First-principles data

ordered GeTe0.5Se0.5, two-dimensional (2D) nanosheet; DFT (LDA); ionization energy: 4.3 eV
Mg3ZnO4 in P4/mmm, (110) surface, 4.3 Å film; DFT (PBE); ionization energy: 4.9 eV
antifluorite Mg2Sn in No. 225, (111) surface plane, 3.9 Å thick film; PBE+D3(BJ); ionization energy: 3.8 eV
Li1 N3 Si2, film with its surfaces parallel to the (110) planes, thickness ≈ 9 Å, indices referred to the ordered cell; WC; ionization energy: 5.5 eV
As2 Ba1 Sr1 Zn1 in No. 156, (11-20) surface plane, 8.7 Å thick film; DFT (PBEsol); ionization energy: 3.7 eV
monoclinic ZrO2, (001) surface plane, 10.6 Å thick film; DFT (PBE); ionization energy: 7.1 eV
ZnSiO3 in C2/m, (100) surface, 5.9 Å film; HSE06@PBE; ionization energy: 8.2 eV
matlockite-type BaFI in P4/nmm, (100) surface, 9.2 Å film; PBE+D3(BJ); ionization energy: 5.2 eV
O1 Sn1 in No. 31, two-dimensional (2D) nanosheet, 2-layer slab; optB88-vdW; ionization energy: 5.4 eV; vs measured: O1 Sn1 (P4/nmm): ionisation energy = 4.65 eV (film, p-type, measured in air, photoelectron spectroscopy in air)
C1 Ge1 Si1 Sn1 in No. 156, (11-20) surface plane, 7.5 Å thick film; PBE+D3(BJ); ionization energy: 4.5 eV
ordered AlAs0.5Sb0.5 in No. 160, (11-20) surface plane, 6.3 Å thick film; hybrid DFT (HSE06); ionization energy: 5.4 eV
hübnerite (MnWO4), (001) surface plane, 5.0 Å thick film; DFT (PBEsol); ionization energy: 5.8 eV
hexagonal perovskite CsMgCl3, (11-20) surface plane, 11.2 Å thick film; HSE06@PBE; ionization energy: 7.8 eV
Bi1 S2 in No. 12, (001) surface plane, 22.0 Å thick film; DFT (PBEsol); ionization energy: 4.9 eV
monoclinic Li2CO3, (001) surface plane, 11.5 Å thick film; DFT (PBE); ionization energy: 6.0 eV
ordered In0.5Ga0.5P0.5As0.5 in No. 160, (11-20) surface plane, 8.1 Å thick film; DFT (LDA); ionization energy: 5.3 eV